First-principles data

formula  symmetry  system  functional  result  measured
yttrium vanadium oxide YVO$_{4}$  Cmc2$_{1}$  -  DFT-HSE06  calculated minimum direct band gap 3.70 eV  YVO4 (I41/amd): optical gap = 4.0 eV (absorption edge, approximate)
hafnium indium bismuth selenide HfInBiSe  Cmm2  -  r2SCAN+rVV10  maximum local magnetic moment 0.27 Bohr magnetons; μ$_{0M}$ 0.00 T; magnitude of the spin polarisation P at the Fermi energy 0.00 %; energy change from FM to the most stable non-FM ordering -8 meV per magnetic atom  -
Fe$_{13}$Co$_{2}$Rh$_{5}$ intermetallic  I4/mmm  (103) surface plane  DFT-r2SCAN  surface energy σ 2.63 J/m²  -
zinc vanadium nitride ZnVN$_{2}$  Pna2$_{1}$  -  DFT-r2SCAN  maximum local magnetic moment 0.84 Bohr magnetons; μ$_{0M}$ 0.25 T; magnitude of the spin polarisation P at the Fermi energy 100 %; energy change from FM to the most stable non-FM ordering 53 meV per magnetic atom  -